Simulation summary

[rev-vdW-DF2] ZrPtS2Te2 (space group P3m1): energy of formation = -1.0 eV/atom
[r2SCAN meta-GGA] InW2Si3 (space group P4mm, tetragonal): energy of formation = 0.0 eV/atom
[DFT (PBEsol)] LiBSiS4 (space group I-4, tetragonal): energy of formation = -0.8 eV/atom
[PET-OMAD-S (machine-learned potential)] TiNbVN3 (space group Cm): energy of formation = -1.5 eV/atom
[r2SCAN meta-GGA] Zn4STe3 (space group R3m, rhombohedral): energy of formation = -0.6 eV/atom
[r2SCAN+D3(BJ)] SnAg2MgS4 (space group I-42m, tetragonal): energy of formation = -0.7 eV/atom
[HSE06 hybrid DFT] TaNb2W2Ru (space group Cmmm): energy of formation = -0.1 eV/atom
[r2SCAN meta-GGA] HgGe2ZnTe4 (space group C2/m, monoclinic): energy of formation = -0.1 eV/atom